DFT results

formula	case	theory	remark	energy change on moving the solute from a substitutional site in bulk Al3Sc to the segregation site [eV]
Ni substituting for Al at the Σ5 (210)[001] symmetric tilt grain boundary in L12 Al3Sc	substituting for Al 2.2 Å from the boundary plane, one solute atom per 1.12 nm²	r²SCAN	not checked against measurements	-0.52